Computed values

With MACE-MPA-0 (machine-learned potential), we obtain for MnCo2Ni2 (C2/m) an isotropic shear modulus μ (Hill approximation) of 93.54 GPa, a Young's modulus (Voigt–Reuss–Hill average) of 237.0 GPa, a maximum phonon frequency at Γ (simulation cell) of 229.5 1/cm, a Hill-averaged Poisson ratio of 0.267, a longitudinal wave velocity of the polycrystalline aggregate of 5.878 km s⁻¹ and a S-wave velocity of the polycrystalline material of 3.315 km s⁻¹. With CAM-B3LYP, we obtain for In3Ga5P2As6 (R3m, no. 160) (+0.8% isotropic strain within the (0001) plane) a cell volume per atom of 24.5 Å3/atom. Calculations on Mg4ZnO5 (I4/mmm, no. 139) (under 9 GPa) with hybrid DFT (HSE06) yield a calculated bandgap of 4.96 eV. With MS-B86bl, we obtain for CuAu-type CuInTe2 (remark: doubtful: it includes the strain energy of another functional's geometry) a total energy with respect to the I-42d structure of 4.38 meV per atom. Calculations on LiScAlBiO6 (R3, no. 146) (-1.5% uniaxial strain parallel to [1-100]) with hybrid DFT (HSE06) yield a calculated smallest valence-to-conduction band gap at the same k-point of 2.812 eV. Calculations on Sc3Co6Cd2In (C2/m, no. 12) with DFT (r2SCAN) yield a theoretical density of 7.491 g/cm^3, an avg. NN distance rNN of 2.694 Å, a unit-cell parameter a of 8.902 Å, a lattice constant b of 6.180 Å, a lattice parameter c of 6.975 Å and a lattice parameter β (conventional cell) of 106.9 deg. Calculations on Pd2CuZn (P-1, no. 2) with hybrid DFT (HSE06) yield a DOS within ~0.4 eV of EF of 0.303 states/eV per atom. With DFT-PBEsol, we obtain for Al2Sn2Se3S (Fmm2, no. 42) (-3% uniaxial strain parallel to [010]) a cell volume per atom of 24.5 Å3/atom. Calculations on SnGeSTe (Pm, no. 6) (+1% (100) biaxial strain, out-of-plane dimension fixed) with DFT-PBEsol yield an avg. NN distance rNN of 2.681 Å, a shortest bond length from Sn to its first coordination sphere of 2.695 Å and a longest Sn–X distance (X = first-shell neighbor) of 3.248 Å. Calculations on CaMgS2 (Cmcm, no. 63) with DFT-PBEsol yield a static dielectric constant ε0 of 21.8. In experiments on unstrained SnO2 (P42/mnm), the electronic permittivity is 4.1 (approximate value). In experiments on unstrained SnO2 (rutile, P42/mnm), the refractive index is 2 (approximate). With DFT (r2SCAN), we obtain for α-PbO2-type SnO2 (+2.4% (001) biaxial strain, out-of-plane dimension fixed) a lowest optical-branch frequency at the BZ center (negative for an imaginary mode) of 140.9 1/cm, an average ε∞ of 4.436 and a n∞ (orientational average) of 2.106. In the lab, PbS (Fm-3m) shows a smallest direct gap of 0.41 eV (rocksalt, 300 K, direct). With HISS, we obtain for galena (PbS) (Fm-3m, no. 225) a calculated smallest valence-to-conduction band gap at the same k-point of 0.992 eV.